First-principles data

Compound & System & Functional & Remark & Result \\
\hline
a 3-atom Co cluster on Ge(100)-(2×1), with one H on each dimer atom & lowest form found, including any reaction with the surface & r2SCAN+rVV10 & an atom lies within the surface; it reacts with the surface, and a lower structure may well be missing & closest Co···Co contact within the cluster 2.29 Å; shortest adsorbate–H(surface) distance 1.59 Å; cluster charge by Bader (QTAIM) partitioning 1.05 e; net Hirshfeld spin moment of the cluster 4.8 Bohr magnetons; adhesion energy relative to the free cluster frozen in its supported geometry (positive = bound) 6.92 eV \\
heavily doped Si (Fd-3m) with In substituting for 0.781% of the host atoms (3.9×10²⁰ cm⁻³) & neutral dopants in a periodic supercell, undoped r2SCAN lattice parameters, without SOC & HSE06 on r2SCAN geometries & not checked against measurements & doping-induced valence band edge shift (aligned at the host cores) 0.172 eV; VBM spectral weight 76 %; In share of the VB edge 8.2 %; change in CBM energy due to doping, with the host atom cores as reference 0.024 eV; CBM spectral weight 99 %; In contribution to the conduction band minimum 0.7 % \\
amorphous InZnO_x (In/Zn = 1/5) & O atom (bonded to 5 Zn; 3.83 Å from the defect) at interstitial H (charge +1; as a hydroxyl; nearest metals Zn at 2.4 Å, Zn at 2.6 Å, Zn at 2.6 Å, Zn at 2.8 Å and Zn at 2.9 Å) & r²SCAN & such values missed their lab check; a learned potential made the glass; includes a lasting rearrangement of the glass & C_Q (e²qQ/h) of ¹⁷O 1.31 MHz; EFG asymmetry parameter η 0.17 \\
bare Rh(111) & band of the Rh-C stretch of C bonded to Ni, O and Rh (mixed with the skeletal bend at Ni bonded to three C and three Rh; one mode per cell) at the reacting site after the step Ni(CO)4 → Ni(CO)3* + CO*, 1.0 nm² cell & GGA-PBEsol & not checked against measurements; the product may have lower forms & integrated IR absorption intensity per cell, polarised along the surface normal 1.7 km/mol \\